Calculated properties

With harmonic transition-state theory on rev-vdW-DF2, we obtain for the reaction Mo((CH3)3CN)2(N(CH3)2)* → Mo((CH3)3CN)(N(CH3)2)* + (CH3)3CN* on Mo(321) (remark: this method missed its lab check on barriers) a log10 of the forward rate coefficient in s⁻¹ at 200 °C of 8.1, a log10 of the forward rate coefficient in s⁻¹ at 300 °C of 8.9 and a log10 of the forward rate coefficient in s⁻¹ at 400 °C of 9.4.
With harmonic transition-state theory on r2SCAN+rVV10//rev-vdW-DF2, we obtain for the elementary step Ru(C<sub>2</sub>H<sub>5</sub>)* + O* → Ru(C<sub>2</sub>H<sub>4</sub>)* + OH* on Ru(10-11) (remark: the same calculation in rev-vdW-DF2 missed its lab check on barriers) a base-10 logarithm of the per-site forward rate constant in s⁻¹ at 200 °C and unit coverages of 2.9, a base-10 logarithm of the per-site forward rate constant in s⁻¹ at 300 °C and unit coverages of 4.5, a base-10 logarithm of the per-site forward rate constant in s⁻¹ at 400 °C and unit coverages of 5.6 and a log10 of the reverse rate coefficient in s⁻¹ per surface site at 300 °C, for unit coverages of the reacting species of 6.4.
With harmonic transition-state theory on RPBE//rev-vdW-DF2, we obtain for the reaction CH2C* → CHC* + H* on Ir(111) precovered with 7.8 O per nm² (1.03 nm² cell) a log10 of the forward rate coefficient in s⁻¹ at 200 °C of -5.9, a log10 of the forward rate coefficient in s⁻¹ at 300 °C of -2.5, a log10 of the forward rate coefficient in s⁻¹ at 400 °C of -0.1 and a log10 of the reverse rate coefficient in s⁻¹ per surface site at 300 °C, for unit coverages of the reacting species of 7.8.
With harmonic transition-state theory on r2SCAN+rVV10//rev-vdW-DF2, we obtain for loss of one H atom from adsorbed CH<sub>3</sub>NH<sub>2</sub> to the surface, forming CH<sub>3</sub>NH* and H*, on Si-terminated Mo<sub>3</sub>Si(110) (remark: the same calculation in rev-vdW-DF2 missed its lab check on barriers) a log10 of the forward rate coefficient in s⁻¹ at 200 °C of 0.3, a log10 of the forward rate coefficient in s⁻¹ at 300 °C of 2.6, a log10 of the forward rate coefficient in s⁻¹ at 400 °C of 4.2, a log10 of the reverse rate coefficient in s⁻¹ per surface site at 300 °C, for unit coverages of the reacting species of 3.0 and a log10 γ at 300 °C, γ = reaction probability per gas-surface collision of -3.2.